DFT results

1. AlN, N vacancy neighboring an Y dopant on an Al site, charge 0, spin 1/2, about Cs symmetry, nucleus: Al with 3 N at 1.87 to 1.92 Å, 2.93 Å from the atom with the most spin: PBEsol on HSE06 geometries quadrupole coupling eQVzz/h of ²⁷Al 7.71 MHz, net spin on the atom (in its Voronoi cell) 0.217 electrons
2. corundum (Al2O3), Zn dopant on an Al site neighboring a Hf dopant on an Al site, charge -1, spin 1/2, about C1 symmetry, nucleus: Al with 6 O at 1.81 to 2.00 Å, 3.27 Å from the atom with the most spin: DD-PBE0 on HSE06 geometries quadrupole coupling eQVzz/h of ²⁷Al -3.89 MHz, net spin on the atom (in its Voronoi cell) 0.006 electrons